DFT results

[PBE+D3] MgO (Fm-3m), (001) surface, 12.6 Å film (remark: doubtful: it includes the strain energy of another functional's geometry): surface energy γ = 1.39 J/m2 [measured: surface energy = 1.2 J/m² (rock-salt, (001) face)]
[PBEsol] AgAl3 (C2/m), Au substituting for Ag, 1 in 9: a-axis lattice constant = 5.006 angstrom, unit-cell edge length b = 2.901 angstrom, c-axis lattice parameter = 9.128 angstrom, ⟨d_NN⟩ (dopant site, 12-fold coordination) = 2.841 angstrom, atomic volume change ΔΩ/Ω_0 = 0.108 %
[SevenNet-0+D3(BJ) (machine-learned potential)] Bi3SbS2Te4 (Cm, #8): arithmetic mean of the Voigt and Reuss shear moduli = 12.94 GPa, Young's modulus E in the Hill approximation = 35.21 GPa, Poisson's ratio ν_H in the Hill approximation = 0.361
[PBE] zirconium aluminum nitride (Zr2AlN3) (I4/mmm, #139): density of states N(E) averaged over approximately E_F ± 0.2 eV = 0.200 states/eV per atom
[PBE] molybdenum sulfide (MoS2), V_S^0 in a sheet, 36-atom simulation cell: vertical height h between the lowest and highest atoms = 3.203 angstrom, mean outward relaxation of the nearest neighbours around the defect = -0.005 angstrom, largest host-atom relaxation distance = 0.080 angstrom
[MACE-MPA-0 (machine-learned potential)] PbSiC2 (P-4m2, #115), Ge_Si, substituted fraction x = 1/8: energy of substitution = 1.18 eV
[RPBE] magnesium tin arsenide (MgSnAs2) (R3m, #160): min. optical phonon freq. at Γ (imag. as negative) = 48.05 cm^-1
[SCAN] ordered AlP0.8As0.2 (Imm2, #44), (100)-oriented surface, film thickness 7.8 Å (remark: doubtful: it includes the strain energy of another functional's geometry): surface energy γ = 1.02 J/m2
[PBEsol] ordered Ga0.875Al0.125P (P3m1, #156): a-axis lattice constant = 3.835 angstrom, c-axis lattice parameter = 25.28 angstrom
[PBEsol] CuCsCl2Br (Cmcm, #63), (100)-oriented surface, film thickness 14.5 Å: mean nearest-neighbour distance = 2.645 angstrom, film thickness (nucleus to nucleus) = 14.00 angstrom, min. internuclear distance = 2.288 angstrom
[PET-OMAD-S (machine-learned potential)] Ru3Rh intermetallic (Cmcm, #63), (001)-oriented surface, film thickness 8.6 Å: surface energy γ = 2.59 J/m2
[r2SCAN] TaRu3 intermetallic (Pm-3m, #221), (111)-oriented surface, film thickness 8.9 Å: vacuum work function = 4.74 eV
[PBE] Zr6CN3 (R3, #146): a-axis lattice constant = 5.683 angstrom, c-axis lattice parameter = 15.83 angstrom
[PBEsol] ZnPbSSe (P3m1, #156), (11-20)-oriented surface, film thickness 3.9 Å (remark: doubtful: the cells may differ in a second way, such as a distortion that only some of them made, so their differences needn't come from the stated change): E_vac − E_VBM = 5.19 eV
[PET-MAD-S 1.6 (machine-learned potential)] Ga7PAs5Sb (Cm, #8), P_As^0 (site 3 of 5), 42-atom supercell, referenced to the pure elements: defect formation enthalpy ΔH_f = -0.05 eV
[PBEsol] Fe2Co2Ni intermetallic (Imm2, #44): calculated energy band gap = 0.00 eV
[PBE] Fe2PtPd intermetallic (Pmmm, #47), (110)-oriented surface, film thickness 6.6 Å: surface energy γ = 1.69 J/m2
[PBE] orthorhombic NiGe (Pnma, #62), (010)-oriented surface, film thickness 5.2 Å: mean nearest-neighbour distance = 2.335 angstrom, film thickness (nucleus to nucleus) = 3.374 angstrom, min. internuclear distance = 2.332 angstrom
[PBE] BaEuO2 (P4/mmm) (remark: doubtful): density of states N(E) averaged over approximately E_F ± 0.4 eV = 0.518 states/eV per atom, spin polarization P close to the Fermi level = 82.37 %, mixing energy relative to EuO and BaO in the Fm-3m structure = 96.38 meV atom⁻¹
[vdW-DF-C09] ordered Hf0.5Zr0.25Ti0.25S2 (P2/m, #10), atomically thin sheet, 2 ML: E_vac − E_VBM = 6.20 eV
[MACE-MPA-0 (machine-learned potential)] NbTi3CN3 (R3m, #160), (11-20)-oriented surface, film thickness 7.6 Å: surface energy γ = 2.47 J/m2
[r2SCAN+D3(BJ)] AgNO2 (Imm2), sheet, 1 layer: mean nearest-neighbour distance = 1.464 angstrom, vertical height h between the lowest and highest atoms = 2.122 angstrom, a-axis lattice constant = 3.107 angstrom, unit-cell edge length b = 4.878 angstrom
[PBE] tetragonal WO3 (P4/ncc), (100) surface, 8.0 Å film: surface energy γ = 0.78 J/m2
[rev-vdW-DF2] ordered PtTe0.25S0.25Se1.5 (Pm, #6) (remark: doubtful: it includes the strain energy of another functional's geometry): ΔH_f = -0.36 eV per atom